| compound | case | functional | remark | closest-approach distance at 1 eV [Å] | closest-approach distance at 3 eV [Å] | closest-approach distance at 10 eV [Å] | closest-approach distance at 30 eV [Å] | closest-approach distance at 100 eV [Å] | closest-approach distance at 300 eV [Å] |
|---|---|---|---|---|---|---|---|---|---|
| an isolated pair of neutral Na and Mg atoms | lowest electronic state found, head-on collision, by centre-of-mass energy | scalar-relativistic PBE0 | not checked against measurements | 2.255 | 1.856 | 1.351 | 1.043 | 0.788 | 0.541 |
| free pair of neutral fluorine and lutetium atoms | lowest-lying state found, central collision (b = 0), energy in the centre-of-mass frame | scalar-relativistic r²SCAN | not checked against measurements | 1.393 | 1.356 | 1.260 | 1.103 | 0.882 | 0.687 |